Within one-shot HSE06 on r2SCAN+rVV10 orbitals and geometries, an antipolar o-ZrO₂ (010) film (Pbca, freestanding, 6 cation layers thick) (orientation referred to a 10.1 Å × 5.3 Å × 5.1 Å cell, in-plane strain εxx = εyy = +3%, uncovered faces) (remark: not checked against measurements; it may have no barrier to the lower form; only metastable) is found to have a γ_surf (mean of both faces, relative to the equally strained crystal) of 1.18 J/m² and a relative energy (unstrained monoclinic P21/c bulk taken as zero) of 469.2 meV per cation. a Pca2_1 Hf₀.₅Zr₀.₅O₂ (110) slab in vacuum (16 cation layers) ([001] polar axis, Hf and Zr on alternating atomic planes, pristine surfaces) was studied in one-shot HSE06 on r2SCAN+rVV10 orbitals and geometries (remark: not checked against measurements), where its γ_surf (mean of both faces) equals 1.59 J/m², its excess energy over the monoclinic bulk crystal (space group P21/c) equals 295.7 meV per cation and its polymorph energy of the bulk from which the slab was cut, measured from the monoclinic (P21/c) bulk equals 66.7 meV per cation. a substrate-free HfO₂ film 5 cation layers thick, cut parallel to the (001) plane of the tetragonal P42/nmc crystal (Miller indices referred to a 3.6 × 3.6 × 5.2 Å cell, clean surface) was studied in one-shot HSE06 on r2SCAN+rVV10 orbitals and geometries (remark: not checked against measurements; it may have no barrier to the lower form; only metastable), where its γ_surf (mean of both faces) equals 1.33 J/m² and its excess energy over the monoclinic bulk crystal (space group P21/c) equals 578.1 meV per cation.